According to transition-state theory on rev-vdW-DF2//r²SCAN+rVV10, the reaction [CH3O3S]* + HfCp(NMe2)3 → NMe2* + [CH3O3S]Hf(C5H5)(NMe2)2 (HfCp(NMe2)3 = (cyclopentadienyl)tris(dimethylamido)hafnium) at a full inhibitor layer of methanesulfonic acid (bound by MeSO3H + OH* → CH3SO3* + H2O; 3.4 per nm²), less one molecule per cell, on amorphous SiO₂ with 4.1×10¹⁴ OH/cm² (1.45 nm² cell, gas at 10 Pa) (remark: not checked against measurements; one patch of a glass that a learned potential made; the slab has a lower form; with estimated vibrations) has a log10 of the first-order rate constant for reaction of the adsorbed species, in s⁻¹, at 250 °C of 0.0. At the rev-vdW-DF2//r²SCAN+rVV10 level, the reaction [C6H15O3Si]* + Hf(NEtMe)4 → NEtMe* + [C6H15O3Si]Hf(NEtMe)3* (Hf(NEtMe)4 = tetrakis(ethylmethylamido)hafnium) at a full inhibitor layer of trimethoxy(propyl)silane (bound by Si(nPr)(OMe)3 → SiC6H15O3* + ½ H2; 1.9 per nm²) on bare ruthenium(0001) (1.57 nm² cell) (remark: not checked against measurements) shows a TS energy relative to separated reactants of 2.18 eV, an energy barrier with respect to the adsorbed state of 2.94 eV and a reaction energy with the products still adsorbed, referenced to the separated reactants of 0.18 eV. At the hybrid DFT (HSE06) level, a cobalt-for-magnesium substitution (Co_Mg) in magnesium oxide (MgO) (in its lowest form at each charge) (remark: the supercell may bias an open shell's anisotropy; a doubtful electronic state; not checked against measurements) shows a ΔE^f (q = 0, hydrostatic, ΔV/V_0 = -1.5%) of 11 meV, a ΔE^f (q = 0, hydrostatic, ΔV/V_0 = +1.5%) of -10 meV, a formation energy at -2% (001) biaxial strain relative to the unstrained crystal, q = 0 of 20 meV, a formation energy at +2% (001) biaxial strain relative to the unstrained crystal, q = 0 of -19 meV, a strain-induced shift in formation energy for charge state q = 0, uniaxial stress along [110], ε = -1% of 5 meV and a strain-induced shift in formation energy for charge state q = 0, uniaxial stress along [110], ε = +1% of -6 meV. At the r²SCAN-D4//PBE0-D3(BJ) level, the gas-phase reaction Ga(NEt2)3 → GaH(NEt2)2 + EtN=CHMe (remark: not checked against measurements) shows a one-step enthalpic barrier at 298 K of 147.7 kJ/mol. According to optB88-vdW//rev-vdW-DF2, H transfer to the surface, SiHOC(CH₃)(CHC(CH₃)(O))* → SiOC(CH₃)(CHC(CH₃)(O))* + H*, on Rh(111) (remark: the same calculation in rev-vdW-DF2 missed its lab check) has an intrinsic activation energy of the surface step, from the adsorbed reactant of 0.28 eV. According to DFT (r2SCAN), an In atom (bonded to 6 O; 2.53 Å from the defect) (the lower in coupling of 2 such) at interstitial H (charge +1; as a hydroxyl; nearest metals In at 2.5 Å, In at 2.5 Å, In at 3.0 Å, In at 3.0 Å and In at 3.0 Å) in amorphous 5:1:3 indium-gallium-zinc oxide (remark: such values missed their lab check, which had only other elements; a learned potential made the glass) has a ¹¹⁵In nuclear quadrupole coupling constant (C_Q) of -222 MHz and a quadrupolar asymmetry of 0.50. At the rev-vdW-DF2//r²SCAN+rVV10 level, bis(ethylcyclopentadienyl)ruthenium adsorbed on a full inhibitor layer of aniline (bound by aniline → C6H6N* + ½ H2; 2.6 per nm²), less one molecule per cell, on bare Mo(110) (1.54 nm² cell) (remark: not checked against measurements) shows an E_ads of the molecule (negative = bound) of -0.75 eV. At the hybrid DFT (HSE06) level, interstitial N in a Pt(111)/m-HfO₂(010)/Pt(111) stack (1.2 Å from the electrode's outer plane at interface 1, 9.4×10¹³ per cm²) (remark: one site in one model; its own relaxation would lower it; run without spin; not checked against measurements) shows a ΔE_f at the gate-electrode Fermi level, N₂ molecules as reference of 0.37 eV. At the transition-state theory on rev-vdW-DF2//r²SCAN+rVV10 level, the reaction O-H* + SiHCl3 → O-SiHCl2* + HCl (first ligand exchange) on hydroxylated α-Al₂O₃ substrate, (0001) face, bridging OH site density 15.3 nm⁻² (1.37 nm² cell) (remark: r2SCAN+rVV10 missed its lab check on barriers) shows a log rate (base 10, s⁻¹ per free site) with the gas at 1 Torr as the initial state, at 100 °C of -1.7, a log rate (base 10, s⁻¹ per free site) with the gas at 1 Torr as the initial state, at 200 °C of -1.2, a log rate (base 10, s⁻¹ per free site) with the gas at 1 Torr as the initial state, at 300 °C of -0.8, a log rate (base 10, s⁻¹ per free site) with the gas at 1 Torr as the initial state, at 400 °C of -0.6, a common logarithm of the rate constant in s⁻¹ for the adsorbed reactant to cross the barrier at 100 °C of 4.8 and a common logarithm of the rate constant in s⁻¹ for the adsorbed reactant to cross the barrier at 200 °C of 6.3. At the DFT (r2SCAN) level, H_i point defect near the interface of a-HfO₂ on a-SiO₂ (0.7 Å into the amorphous SiO2 from interface 2, bonded to 1 O at charge +1, bonded to 1 Hf at charge -1) (remark: one site in one model; shallow levels aren't counted; its depth differs with its charge) shows a stable charge state at the VBM of amorphous HfO₂ of 1 e and a most stable charge state when E_F lies at the CBM of a-HfO₂ of -1 e. At the PBEsol + Boltzmann transport with a constant relaxation time level, PdLi₃ [Fm-3m] (r2SCAN structure) (remark: the same calculation in r2SCAN missed its lab check on Hall coefficients for a constant mean free path) shows a low-field Hall coefficient R_0 at T = 295 K of 0.461 ×10⁻¹⁰ m³/C. According to r²SCAN+rVV10, W(110) with 1/4 ML of substitutional In in the topmost layer (remark: the added element's arrangement is assumed) has a work function of 4.71 eV. According to r²SCAN with HSE06 band edges, a germanium-for-aluminum substitution (Ge_Al) in rhombohedral aluminum fluoride (in the growth that favours it most, with chemical potentials relative to the elements of -0.94 eV for Ge and -6.7 eV for Al) (remark: not checked against measurements) has a defect formation energy ΔH_D,q (q = +1, E_F = E_V) of -4.85 eV, a defect formation energy ΔH_D,q (q = 0, E_F = E_V) of 1.74 eV, a defect formation energy ΔH_D,q (q = -1, E_F = E_V) of 8.26 eV and a midgap formation energy of 0.40 eV. At the ωB97M-V//ωB97X-D3(BJ) level, the gas-phase dissociation Sn(allyl)Cl3⁻ (in loosely held pieces) → Sn(allyl)Cl2⁻ + Cl (remark: not checked against measurements) shows a fragmentation energy at 0 K of 2.44 eV. At the RPBE level, the Ni-site vacancy at the Si-terminated surface of the MnP-type NiSi(011) slab (ideal cut, lowest-energy termination) (remark: the same calculation in r2SCAN missed its lab check on pure metals' adatoms; a lower path may exist; may not be converged with the cell's size) shows a migration barrier across [100] of 1.00 eV and a diffusion activation energy normal to [100], including the defect formation energy, for the stoichiometric crystal at 300 °C of 1.72 eV. At the DD-PBE0 + transition-state theory with r²SCAN prefactors level, V_O defect in amorphous InGaZnO₄ with a low density of 4.75 g/cm³ (remark: a learned potential made the glass; not checked against measurements) shows a std. dev. over samples of the defect's diffusion activation energy, q = +2, 100–400 °C of 0.19 eV. At the optB88-vdW//rev-vdW-DF2 level, the reaction CH3C(CH2)CH3* → CH3C(CH2)CH2* + H* on Al-terminated RuAl(100) precovered with 1.9 tmm per nm² (1.07 nm² cell, tmm: trimethylenemethane) (remark: the same calculation in rev-vdW-DF2 missed its lab check on clean surfaces' barriers) shows an intrinsic activation energy of the surface step, from the adsorbed reactant of 1.00 eV, a reverse reaction barrier with respect to separately adsorbed products of 1.36 eV and a change in apparent activation energy relative to the clean surface, both measured from the gas phase of -0.01 eV. According to RPBE//r²SCAN+rVV10, a full inhibitor layer of 1,3-dimethylimidazol-2-ylidene (bound by IMe → C5H7N2* + ½ H2) on bare Cu(111) (1.48 nm² cell, 3.4 molecules per nm²) (remark: r2SCAN+rVV10 missed its lab check on layers' densities and losses) has an average reaction energy per molecule of 0.85 eV and a ΔE_r of re-attaching the weakest-held molecule of 2.09 eV. At the scalar-relativistic MP2 level, a neutral Rb atom interacting with a second neutral Rb atom in vacuum (lowest electronic state found, relative to the separate atoms) (remark: not checked against measurements) shows a V(r = 2.2 Å) of 4.278 eV, a V(r = 2.4 Å) of 2.306 eV, a V(r = 2.6 Å) of 1.245 eV, a V(r = 2.8 Å) of 0.648 eV, a V(r = 3 Å) of 0.283 eV and a V(r = 3.25 Å) of -0.006 eV. At the r²SCAN+rVV10 level, Sc,Nb-codoped polar orthorhombic HfO₂ (Pca2₁) with 3.12% Sc and 3.12% Nb on the cation sites (stress-free, one quasi-random Hf30ScNbO64 cell, lowest unconstrained path found for polarization reversal in 32 formula units) (remark: not checked against measurements) shows a ΔE_sw (switching barrier) of 57.6 meV per formula unit. At the HSE06 on r²SCAN+rVV10 geometries level, antipolar orthorhombic Pbca HfO₂ (clamped to the polar phase's (101) plane at -3% biaxial strain, in its own lowest orientation) (remark: not checked against measurements) shows an E_HOMO − E_HOMO(polar Pca2_1 film), anion-aligned of -0.11 eV and an E_CBM − E_CBM(polar Pca21 film), aligned at the anions of -0.19 eV. At the HSEsol level, a tantalum-for-gallium substitution (Ta_Ga) in gallium nitride (GaN) (in its lowest form at each charge) (remark: not checked against measurements) shows a relaxation volume of the defect with charge +1, electron chemical potential at the VBM of 5.9 Å³, an Ω_rel for q = +1 with E_F at the conduction-band minimum of 11.7 Å³, a strain derivative of the defect formation energy, dE_f/dε, for biaxial tension in the (001) plane, q = +1, E_F at the VBM of -193 meV/%, a dE_f/dε for uniaxial stress ∥ [100] (ε > 0 in tension, q = +1, E_F = E_VBM, min. over orientations) of -85 meV/% and a formation energy change per unit tensile strain under [100] uniaxial stress, highest value over orientations, q = +1, E_F at the valence band maximum of -55 meV/%. According to scalar-relativistic PBE0, the Br–Pd pair (neutral atoms, isolated) (lowest electronic state found, relative to the separate atoms) (remark: not checked against measurements) has a V(r = 0.7 Å) of 772.2 eV, a V(r = 0.8 Å) of 476.6 eV, a V(r = 0.9 Å) of 294.1 eV, a V(r = 1 Å) of 180.0 eV, a V(r = 1.1 Å) of 110.9 eV and a V(r = 1.2 Å) of 68.96 eV. According to ωB97M-V/SMD//B3LYP-D4, aqueous Ge-Si oxidation by CH3CO3H (SiGe cluster model: Ge(SiH₃)(OH)₂-SiH₃) (3 further explicit waters, etchant at 1 mol/L, multistep oxidation) (remark: this method missed its lab check) has an electronic energy of the exit-channel complex relative to the separated-reactant asymptote of -510.7 kJ/mol. According to optB88-vdW//rev-vdW-DF2, HI* → H* + I* on Al-terminated θ-CuAl₂(001) (remark: the same calculation in rev-vdW-DF2 missed its lab check) has an intrinsic activation energy of the surface step, from the adsorbed reactant of 0.07 eV and a TS energy vs. gas-phase reactant of -0.29 eV. According to r²SCAN+rVV10 with HSE06 band edges, a zirconium-for-tin substitution (Zr_Sn) in alpha-tin monoxide (in the growth that favours it most, with chemical potentials relative to the elements of -5.56 eV for Zr and 0 eV for Sn) (remark: an unsure finite-size correction; the defect may not keep this charge in a larger cell; not checked against measurements) has a defect formation energy ΔH_D,q (q = +2, E_F = E_V) of 3.15 eV. According to optB88-vdW//r²SCAN+rVV10, the reaction [C4H11O3Si]* + Ru(tmm)(CO)3 → [C4H11O3Si]Ru(tmm)(CO)2* + CO (Ru(tmm)(CO)3 = tricarbonyl(trimethylenemethane)ruthenium) at a full inhibitor layer of butyltrihydroxysilane (bound by Si(nBu)(OH)3 → SiC4H11O3* + ½ H2; 5.6 per nm²) on clean (100)-oriented TiN surface (1.78 nm² cell) (remark: not checked against measurements; from a constrained structure, not a true saddle; its electronic state is in doubt) has an energy barrier with respect to the adsorbed state of 8.30 eV. According to ωB97M-V//ωB97X-D3(BJ), the unimolecular decomposition SiH₂ClBr⁻ → H + SiHClBr⁻ in vacuum (remark: not checked against measurements) has a fragmentation energy at 0 K of 1.79 eV. According to LAK on r²SCAN geometries, 0.781 at.% N-substituted Si (Fd-3m, impurity density 3.9×10²⁰ cm⁻³) (periodic array of neutral dopants, at the undoped r2SCAN lattice, site symmetry 3m, no spin-orbit coupling) (remark: not checked against measurements; another form is close in energy, and other methods may prefer it) has an atom-projected weight of N at the conduction band edge E_C of 4.3 % and a CBM spin splitting (minority − majority) of -0.104 eV. At the r²SCAN+rVV10 level, the reaction Ti-O + H2O → Ti-OH + H-O of one molecule with one Ti-O bond in a-TiO₂ (at the bond with the lowest transition state found) (remark: barely checked against measurements; a learned potential made the glass; probably about 0.2 eV too low, to judge by coupled cluster on molecules; the search is unsure in glasses with a metal; the attacked bond doesn't fully break) shows an E_act with respect to the molecule's most favorable state next to the bond of 0.59 eV. According to hybrid DFT (HSE06), a Ga dangling bond (backed by three As) near the interface of Al2O3 on In0.5Ga0.5As(110) (1.1 Å into the In0.5Ga0.5As from interface 1, the upper (110) face of In0.5Ga0.5As against Al2O3) (remark: one site in one model) has a M_tot (spin) for charge state +1 of 0.00 μ_B, a shortest bond length of the Ga atom, to As, charge state +1 of 2.387 Å and an intrinsic atomic orbital (IAO) partial charge of Ga in charge state +1 of 0.22 e. According to B3LYP-D4/C-PCM with 12 explicit outer waters, aqueous-phase HI (singlet) (remark: a species often fell apart among outer waters) has a mean number of hydrogen bonds accepted from the solute by outer-shell water molecules of 0.0 and an average hydrogen-bond number ⟨N_HB⟩ (donor: outer waters, acceptor: solute) of 0.0.